formula & symmetry & functional & calculated energy gap [eV] \\
\hline
InScLa2O6 & P2_1/c, #14 & PBE0 & 5.75 \\